DFT results

[LAK] metallic silver (Ag), ε_biax = -1.5% in the (111) plane: average DOS within approximately ±0.2 eV of the Fermi level = 0.271 states/eV per atom, mean Fermi velocity ⟨v_F⟩ = 14.50 10⁵ m/s
[HISS+SOC] ordered LaCuAl0.5In0.5Ga2 [Pmm2]: average DOS within approximately ±0.2 eV of the Fermi level = 0.217 states/eV per atom
[r²SCAN+D3(BJ)] La2OIBr [C2/m]: average DOS within approximately ±0.2 eV of the Fermi level = 0.884 states/eV per atom
[HSE12s] MgSc2Ir [P4/mmm], ε_biax = +0.5% in the (110) plane: average DOS within approximately ±0.2 eV of the Fermi level = 0.346 states/eV per atom, mean Fermi velocity ⟨v_F⟩ = 6.860 10⁵ m/s
[DFT-r2SCAN] WAu5 [P-62m], +2.4% biaxial strain in the (0001) plane: average DOS within approximately ±0.2 eV of the Fermi level = 0.515 states/eV per atom, average in-plane stress (tensile positive) = 5.579 GPa
[v2-sregTM] Mo2GaC [P-6m2]: average DOS within approximately ±0.2 eV of the Fermi level = 0.587 states/eV per atom, mean Fermi velocity ⟨v_F⟩ = 3.719 10⁵ m/s
[DFT (LDA)] MnMo7 [P4/mmm]: average DOS within approximately ±0.2 eV of the Fermi level = 0.907 states/eV per atom, spin polarization near the Fermi level = 27.26 %, maximum local spin moment = 1.382 Bohr magnetons
[DFT-r2SCAN] ordered Mn2FeAl0.5Ga0.5 [Pmmm] (remark: doubtful: the average over energy may be far from the value at the Fermi level itself, and can even change the other way): average DOS within approximately ±0.2 eV of the Fermi level = 0.565 states/eV per atom
[DFT (LDA)] Ti2Rh [I4/mmm], +3% uniaxial strain along [001]: average DOS within approximately ±0.2 eV of the Fermi level = 0.487 states/eV per atom, mean Fermi velocity ⟨v_F⟩ = 4.084 10⁵ m/s
[SCAN] ordered Hf0.5Ti0.5RuN [Pm]: average DOS within approximately ±0.2 eV of the Fermi level = 0.338 states/eV per atom
[DFT-PBEsol] NiAs-type PtSn, ε_biax = +2.25% in the (11-20) plane, all other strains zero: average DOS within approximately ±0.2 eV of the Fermi level = 0.403 states/eV per atom, mean Fermi velocity ⟨v_F⟩ = 8.972 10⁵ m/s, energy difference ΔE with respect to the unstrained lattice = 19.37 meV per atom, average in-plane stress (tensile positive) = 6.814 GPa
[HSE12s] elemental silicon (Si) [I4/mmm]: average DOS within approximately ±0.2 eV of the Fermi level = 0.357 states/eV per atom
[DFT-r2SCAN] Ni5GaP [P4/mmm], ε_biax = -1% in the (100) plane: average DOS within approximately ±0.2 eV of the Fermi level = 0.166 states/eV per atom, energy difference ΔE with respect to the unstrained lattice = 2.350 meV per atom, average in-plane stress (tensile positive) = -3.382 GPa
[DFT-r2SCAN] CrCo2 [Cmcm], ε_biax = +2% in the (001) plane: average DOS within approximately ±0.2 eV of the Fermi level = 1.083 states/eV per atom, energy difference ΔE with respect to the unstrained lattice = 14.39 meV per atom, average in-plane stress (tensile positive) = 10.70 GPa
[revTPSS] Ni5AgP [P4/mmm]: average DOS within approximately ±0.2 eV of the Fermi level = 0.988 states/eV per atom
[DFT (LDA)] Ti4InPbN2 [P-6m2], -3.6% biaxial strain in the (0001) plane, other dimensions held: average DOS within approximately ±0.2 eV of the Fermi level = 0.619 states/eV per atom